Calculated properties

SiC in F-43m (in biaxial tension in (111), equal strains in the plane, free along its normal) was studied in r2SCAN, where its Si-C bond length (most elongated bond) under a biaxial strain of 0% equals 1.886 angstrom, its Si-C bond length (most elongated bond) under a biaxial strain of 0.8% equals 1.898 angstrom, its Si-C bond length (most elongated bond) under a biaxial strain of 2% equals 1.915 angstrom, its Si-C bond length (most elongated bond) under a biaxial strain of 4% equals 1.946 angstrom, its Si-C bond length (most elongated bond) under a biaxial strain of 6% equals 1.978 angstrom and its Si-C bond length (most elongated bond) under a biaxial strain of 8% equals 2.011 angstrom.